Calculations on HgZnCdSe3 (Cc) (+2% uniaxial strain along [010]) with Stillinger-Weber (force field) yield an energy relative to the unstrained cell of 2.184 meV/atom and a uniaxial stress, positive in tension of 1.371 GPa. Calculations on wurtzite indium antimonide (+0.75% uniaxial strain along [0001]) with PBEsol yield an energy relative to the unstrained cell of 0.452 meV/atom and a uniaxial stress, positive in tension of 0.558 GPa. With PBEsol+D3, we obtain for tiemannite (mercury selenide) (-1% biaxial strain in the (110) plane) an energy relative to the unstrained cell of 1.323 meV/atom and a mean in-plane stress, positive in tension of -0.680 GPa. With SCAN, we obtain for MgScNO (P4/mmm) (+1.2% uniaxial strain along [001]) an energy relative to the unstrained cell of 1.369 meV/atom and a uniaxial stress, positive in tension of 3.796 GPa. Calculations on Al3As2Sb (I-4m2) (+1.5% biaxial strain in the (110) plane) with PET-OMat-S+D3(BJ) (machine-learned potential) yield an energy relative to the unstrained cell of 3.103 meV/atom and a mean in-plane stress, positive in tension of 1.352 GPa. With LDA, we obtain for InAl2P3 (I-4m2) (+3% uniaxial strain along [001]) an energy relative to the unstrained cell of 4.640 meV/atom and a uniaxial stress, positive in tension of 2.361 GPa. Calculations on ordered Ca2NCl0.5I0.5 (P-6m2) (-3% uniaxial strain along [11-20], other dimensions held) with PBEsol yield an energy relative to the unstrained cell of 7.713 meV/atom and a uniaxial stress, positive in tension of -4.205 GPa. With PBEsol, we obtain for Al4P3As (P-4m2) (-1.6% uniaxial strain along [100]) an energy relative to the unstrained cell of 2.069 meV/atom and a uniaxial stress, positive in tension of -1.945 GPa. Calculations on YSc2AlN4 (Cmmm) (+1.2% biaxial strain in the (010) plane) with PBEsol yield an energy relative to the unstrained cell of 3.489 meV/atom and a mean in-plane stress, positive in tension of 4.077 GPa. With r²SCAN+D3(BJ)-ATM, we obtain for ordered Cd0.5Mg0.5S (Pmn21) (+2.4% uniaxial strain along [001], other dimensions held) an energy relative to the unstrained cell of 3.147 meV/atom and a uniaxial stress, positive in tension of 1.763 GPa. With PET-OMAD-S (machine-learned potential), we obtain for Co3NiSi8 (Pm-3m) (+1.5% biaxial strain in the (110) plane) an energy relative to the unstrained cell of 5.545 meV/atom and a mean in-plane stress, positive in tension of 4.481 GPa. Calculations on ordered BiSbS1.5Te1.5 (R-3m) (+2.25% shear strain between [1-100] and [0001]) with LDA yield an energy relative to the unstrained cell of 1.578 meV/atom and a shear stress of 0.823 GPa. With PET-OMat-S (machine-learned potential), we obtain for TiZnBi (I4/mmm) (+5.4% shear strain between [110] and [001]) an energy relative to the unstrained cell of 5.713 meV/atom and a shear stress of 1.726 GPa. With BEEF-vdW, we obtain for ordered Ga0.5Al0.5N (P3m1) (+2.4% biaxial strain in the (10-10) plane, other dimensions held) an energy relative to the unstrained cell of 16.63 meV/atom and a mean in-plane stress, positive in tension of 9.533 GPa. With rigid-ion Morse (force field), we obtain for Ca2SnO4 (calcium orthostannate) (Pbam) (+3% biaxial strain in the (001) plane) an energy relative to the unstrained cell of 17.69 meV/atom and a mean in-plane stress, positive in tension of 6.869 GPa. Calculations on YCrF6 (R-3) (-3% biaxial strain in the (0001) plane) with PET-OMat-S (machine-learned potential) yield an energy relative to the unstrained cell of 1.716 meV/atom and a mean in-plane stress, positive in tension of -0.440 GPa.